Calculated properties

Crystal  Symmetry  Case  Functional  Remark  Result  experiment
Lu2GeSe  R-3m, #166  -  PBEsol  -  bulk modulus 74 GPa  -
ScMo5  C2/m, #12  -  PBEsol  -  volume 15.9 Å³/atom  -
CuAgB2S4  I-4, #82  -  PET-MAD-S 1.6 (machine-learned potential)  -  energy of formation -0.39 eV/atom  -
PuPd2Si2  I4/mmm, #139  -  LDA (VWN)  -  net moment 0.00 μB/atom  -
Na3Ba3P2Bi  P-62m, #189  at a pressure of 3 GPa  r2SCAN  -  hole mass (harmonic mean over directions) 0.371 m_e  -
tetragonal WO3  P4/nmm, #129  -  HSE06@PBE  -  theoretical band gap 2.20 eV  WO3 (phase not stated): band gap = 2.7 eV (indirect, approximate)
Pt2Sn3  R-3c  -  r2SCAN  -  energy of formation -0.46 eV/atom  -
Be2Hf  P6/mmm, #191  +0.75% [11-20] uniaxial strain  PBEsol  -  lowest optical phonon at the zone centre (negative if imaginary) 368.2 cm⁻¹  -
SrGaF5  Immm  -  HSE06  -  theoretical band gap 8.16 eV  -
Fe10InSn  C2/m, #12  -  PBEsol  -  net moment 1.81 μB/atom  -
GdBi2O4Cl  P4/mmm, #123  -  HSE06  -  lowest optical phonon at the zone centre (negative if imaginary) 55.96 cm⁻¹  -
NaLiZnTe2  P3m1, #156  -  HSE06  -  density 4.389 g/cm³; mean distance to the nearest neighbour 2.774 Å; lattice constant a 4.470 Å; lattice constant c 7.663 Å; mean distance from the Te site to its 4 nearest neighbours 2.734 Å  -
CrAu2  Pnma, #62  -  PBEsol  not the ground state  bulk modulus 141 GPa  -
CdZnSi2O6  P3m1, #156  -  r2SCAN  -  onset of strong absorption (10 per μm) 3.411 eV; reflectance at 589 nm 12.67 %; refractive index at 589 nm 2.103; extinction coefficient at 589 nm 0.067; refractive index at 193 nm 1.957; extinction coefficient at 193 nm 0.474  -
rock-salt VN  Fm-3m, #225  at a pressure of 8 GPa  GW (G0W0@PBEsol)  -  theoretical band gap 0.00 eV  VN (NaCl type, Fm-3m) at ambient pressure: band gap = 0 eV (a metal, no gap)
Lu2BiO2  I4/mmm, #139  at a pressure of 8 GPa  r2SCAN  -  density of states within about 0.2 eV of the Fermi level 0.105 states/eV per atom  -